DFT results

Compound	Symmetry	Case	Method	Result	measured
Li2BeO2	I-42d	-	r²SCAN	magnetization M 0.00 μB per atom	-
Mg2V2O7	P21/c	-	r²SCAN	density 3.29 g/cm3; energy above the convex hull of competing phases 24 meV per atom; atomization energy per atom 5.73 eV atom⁻¹	Mg2V2O7 (triclinic, P-1): density = 3.26 g/cm³ (calculated from unit cell, X-ray)
LaSc7In8F48	R-3	-	r2SCAN0	density 3.64 g/cm3; energy above the convex hull of competing phases 19 meV per atom	-
MgNiO2 (magnesium nickel oxide)	C2/m	-	r2SCAN+U	calculated minimum vertical gap between the valence and conduction bands 3.98 eV	-
K4NaCuO3 (potassium sodium copper oxide)	Immm	-	r2SCAN+rVV10	average volume per atom 19.7 Å^3/atom	-
CaBiAlTiO6	R3	Li interstitial	r2SCAN, against HSE06's band edges	donor ionization energy 0.66 eV; distance of the deepest charge transition level from the closer band edge 0.66 eV	-
RbCuTe	Cmcm	(100) surface	r²SCAN	surface energy 0.15 J m-2	-
ZrCuGa intermetallic	F-43m	-	r2SCANh	calculated minimum vertical gap between the valence and conduction bands 0.22 eV; calculated band gap in the presence of spin-orbit coupling 0.14 eV; density 7.08 g/cm3; energy above the convex hull of competing phases 67 meV per atom	-